hexagonal GdPdSb (P63mc), (10-10) face, 11.8 Å film by DFT-HSE06 (remark: doubtful: it includes the strain energy of another functional's geometry) -> surface energy 1.2 J m-2